DFT results

Calculations on Cs3Bi(AsO4)2 [P-3m1, no. 164] with r2SCAN meta-GGA yield a shortest As–O bond length of 1.66 Å, a shortest Bi–O bond length of 2.34 Å and a shortest Cs–O bond length of 2.87 Å.
Calculations on MgAu4Zn3 [P4/mmm, no. 123] with r2SCAN meta-GGA yield a shortest Au–Zn bond length of 2.72 Å and a shortest Mg–Au bond length of 2.78 Å.
Calculations on Mg2Rh3Ga5 [C2/c] with r2SCAN meta-GGA yield a shortest Rh–Ga bond length of 2.44 Å and a shortest Mg–Rh bond length of 2.75 Å.
With r2SCAN meta-GGA, we obtain for BaPdPtGa2 [I-4m2, no. 119] a shortest Pd–Ga bond length of 2.51 Å, a shortest Pt–Ga bond length of 2.51 Å and a shortest Ba–Ga bond length of 3.52 Å.
With r2SCAN meta-GGA, we obtain for CoNi5Ga2 [Pbam, no. 55] a shortest Co–Ni bond length of 2.47 Å and a shortest Ni–Ga bond length of 2.48 Å.
Calculations on C6H20N3O8P [P21, no. 4] with r2SCAN+rVV10 yield a shortest H–O bond length of 0.97 Å, a shortest H–N bond length of 1.04 Å, a shortest C–H bond length of 1.08 Å, a C–C nearest-neighbor distance of 1.37 Å, a shortest C–O bond length of 1.43 Å and a shortest P–O bond length of 1.52 Å.
Calculations on Sb3Se2 [R-3m] with r2SCAN+rVV10 yield a Sb–Sb nearest-neighbor distance of 2.86 Å and a shortest Sb–Se bond length of 2.87 Å.
Calculations on La3InB [Pm-3m, no. 221] with r2SCAN meta-GGA yield a shortest La–B bond length of 2.67 Å and a shortest La–In bond length of 3.78 Å.